With HSE06-D3(BJ)//r2SCAN+rVV10, we obtain for MoO2Br2 adsorbed on amorphous HfO2 with 6.7 OH per nm² (1.19 nm² cell) (remark: not checked against measurements; one patch of a glass that a learned potential made) an E_ads of the molecule (negative = bound) of -2.06 eV.
With r2SCAN+rVV10, we obtain for the reaction Hf* + 4 F* + 2 Sn(acac)2(g) → Hf vacancy + HfF2(acac)2(g) + 2 SnF(acac)(g) at a top Hf atom (originally bonded to already come out onto the surface, 6.3 Å from its site, and has 6 F) on fluorinated monoclinic HfO2(-111), with 18.3 F per nm² (in a rebuilt form of the surface, 1.31 nm² cell) (remark: this method missed its lab check on which materials etch; the surface has many rebuilt forms, and lower ones may exist; the surface is metastable, as it has a lower form) an overall reaction energy per removed atom of 1.82 eV.
With r2SCAN+rVV10, we obtain for the reaction [C2F3O2]* + Ru(tmm)(CO)3 → [C2F3O2]Ru(tmm)(CO)2* + CO (Ru(tmm)(CO)3 = tricarbonyl(trimethylenemethane)ruthenium) at a full inhibitor layer of CF3COOH (bound by CF3COOH + OH* → C2O2F3* + H2O; 3.4 per nm²) on a-SiO₂ (4.1 OH/nm²) (1.45 nm² surface unit cell) (remark: an unconfirmed saddle; one patch of a glass that a learned potential made; the slab has a lower form) a Bader net atomic charge of the reacting O at the saddle point of -1.19 e, a Bader net atomic charge of the reacting Ru at the saddle point of 0.88 e and a Bader net atomic charge of the reacting C at the saddle point of 1.15 e.
Calculations on β1-Cu₃Al in Fm3̄m, No. 225 (r2SCAN-relaxed structure) with HSE (remark: the lattice has imaginary phonons at 295 K in one or more functionals) yield a product of bulk resistivity and electron mean free path, ρ₀λ, for constant mean free path of 7.10 ×10⁻¹⁶ Ω m².
With PBEsol ΔSCF on r2SCAN+rVV10 geometries, we obtain for a surface Si atom (bonded to 3 Si, and to Cl of the adsorbate; 1.7 Å below the adsorbate-free surface's top heavy atom) beside reacted SiH2Cl2 (split into ClH4NSi (with NH2 from the slab, with no bond to the surface) and Cl (on Si)) on (NH₂ + H)/Si(100)-(2×1) (one pair per dimer, all NH₂ on one side of the row) (adsorption density 0.85 nm⁻²) (remark: its lab check passed, but had no case like this; other products may be lower) a Si 2p3/2 binding energy (referenced to the vacuum level of the adsorbate-free surface, calibrated to one measured line) of 104.36 eV and a ΔBE(Si 2p3/2) vs. the substrate peak of 0.97 eV.
Calculations on the reaction Al(C2H5)2(EtCp)* → Al(C2H5)(EtCp)* + C2H5* on Al/Ir-terminated IrAl(110) with rev-vdW-DF2 (remark: this method puts whole depositions too far uphill) yield a reaction energy with each species adsorbed separately of -0.23 eV.
With r²SCAN, we obtain for a Ga atom (bonded to 4 O; 3.86 Å from the defect) at an O vacancy (charge 0; the missing O was bonded to 4 Ga; nearest metals Ga at 1.3 Å, Ga at 1.6 Å, Ga at 2.3 Å, Ga at 2.3 Å and Ga at 3.4 Å) in amorphous indium gallium oxide with an atomic In:Ga ratio of 1:5 (remark: not checked against measurements; a learned potential made the glass; with the core hole its sign may differ) a Ga 1s binding energy shift in the initial-state approximation, relative to the Ga mean in the pristine film of 0.38 eV and a Ga 1s binding energy shift in the initial-state approximation, relative to the same atom without the defect of 0.13 eV.
With LAK on r2SCAN geometries, we obtain for an O atom (bonded to 1 Ga and 3 Zn; 2.91 Å from the defect) at an O vacancy holding one H (charge -1; as H on metal; the missing O was bonded to 1 In and 2 Zn; nearest metals Zn at 1.9 Å, Zn at 2.2 Å, In at 2.4 Å, In at 2.8 Å and Zn at 3.1 Å) in amorphous mixed oxide of indium, gallium and zinc in the atomic proportions 2:1:3 (remark: such values missed their lab check; a learned potential made the glass; it may ionize in a larger cell; metals trap two of the electrons, and in HSE06 such forms are almost never as stable as charge +1) a NQCC C_Q for ¹⁷O of -3.21 MHz.
Calculations on the electron-induced loss of a singly charged fluorine cation from gas-phase ZrF₂Cl₂ leaving neutral ZrFCl₂ and 2 free electrons with B2GP-PLYP-D3(BJ)//ωB97X-D3(BJ) (remark: not checked against measurements) yield a 0 K thermochemical threshold energy of 23.92 eV.
With scalar-relativistic r2SCAN, we obtain for a single gas-phase pair of neutral Cu and Y atoms (lowest-energy electronic solution found, vs. two non-interacting atoms) (remark: not checked against measurements) an interatomic potential at 0.25 Å of 11437.7 eV, an interatomic potential at 0.3 Å of 7390.1 eV, an interatomic potential at 0.35 Å of 4932.5 eV, an interatomic potential at 0.4 Å of 3442.3 eV, an interatomic potential at 0.45 Å of 2456.3 eV and an interatomic potential at 0.5 Å of 1791.6 eV.
Calculations on the aqueous oxidation of the Si-Si bond of SiH-Si across the dimer of a nine-atom cage cut from Si(100) and capped with H (a cluster model of silicon) by H2O2 (3 more waters included explicitly, 1 mol dm⁻³ etchant, oxidation proceeds stepwise) with r2SCAN-D4/SMD//B3LYP-D4 (remark: this method missed its lab check; in ωB97M-V/SMD it lies below a neighboring minimum, so is no barrier from that side) yield a ΔG_TS1 vs. isolated reactants (Si–O bond making plus 2 H transfers, T = 25 °C) of 89.7 kJ/mol.
Calculations on aqueous-phase [Co(NO₃)(H₂O)₅]2+ (octahedral, singlet, ligand bound by 1 O; ligand, in any protonation state: nitrate) with ωB97M-V/SMD//B3LYP-D4 with no outer waters yield a Co IAO atomic charge of 1.51 e, a Σq_IAO over the NO₃ ligand of -0.64 e, an IAO group charge averaged over the water ligands of 0.22 e and a q_IAO(most positive H) of 0.459 e.